First-principles data

* Ca2HfSe4 (I4/mmm): hybrid DFT (HSE06) mass density 4.895 g/cm³, average nearest-neighbour interatomic distance 2.638 Å, a 5.107 Å, c lattice constant 14.95 Å, average distance from the Ca site to its 9 nearest neighbors 3.394 Å
* NaKH4N2 (Pm): hybrid DFT (HSE06) (remark: doubtful: it includes the strain energy of another functional's geometry) energy of mixing ΔE_mix (reference states: KH2N and NaH2N, both in space group P21/m) 19.94 meV/atom
* Cs5AuCl4 (I4/mmm): PET-OMat-S (machine-learned potential) (remark: without LO-TO splitting) highest phonon wavenumber at q = 0 (without LO–TO splitting) 125 1/cm
* Ni2BaSi2N (I4/mmm): WC heat of formation -0.74 eV per atom
* Zr2MoAu (Fm-3m): r²SCAN-L N(E) within ~0.2 eV of EF 0.792 states/eV per atom, average band velocity magnitude at EF 4.168 10⁵ m/s
* FeZn3Te4 (P-42m): DFT (LDA) (remark: doubtful: it includes the strain energy of another functional's geometry) heat of formation -0.20 eV per atom
* V2TaHfGe2 (P4mm): DFT (r2SCAN) phonon-limited in-plane resistivity ρab at 300 K 20.08 uOhm cm, phonon-limited electrical resistivity ρc at 300 K 53.09 uOhm cm, electron-phonon mass enhancement parameter λ 0.268, mean free path of electrons at 300 K 8.169 nm
* Rh3ScB2 (P6/mmm), lattice parameters set to YRh3B2 values: hybrid DFT (HSE06) computed energy band gap 0.00 eV
* hcp In: hybrid DFT (HSE06) (remark: doubtful: it includes the strain energy of another functional's geometry) relative total energy (I4/mmm phase taken as zero) 8.12 meV/atom
* ZnTe (P6_422), [0001], [1-100] shear strain component = +6.75%: PET-OMAD-S (machine-learned potential) lowest q = 0 optical phonon frequency ν_opt (minus sign if imaginary) 44.72 1/cm
* AlEr2La (P4/mmm): DFT-PBEsol computed energy band gap 0.00 eV
* TiCrNaS4 (Cm), 10 GPa: DFT-PBEsol magnetic moment 0.43 Bohr magnetons per atom
* VSe2 (R-3m): DFT (LDA) N(E) within ~0.2 eV of EF 0.871 states/eV per atom, average band velocity magnitude at EF 2.672 10⁵ m/s, max. atomic spin moment ms 0.005 μB
* Cu2TlCsBr3Cl (P1), biaxially strained by +2.4% in the (001) plane, cell otherwise fixed: DFT-PBEsol elastic strain energy 2.692 meV/atom, average in-plane normal stress (+ tensile, − compressive) 0.505 GPa
* CdLa3O (Pm-3m), +2% uniaxial strain along [110], other dimensions held: HSE12s (remark: without LO-TO splitting) highest phonon wavenumber at q = 0 (without LO–TO splitting) 330 1/cm
* YScIn2N4 (Cmmm): MACE-MPA-0 (machine-learned potential) volume 13.1 Å^3/atom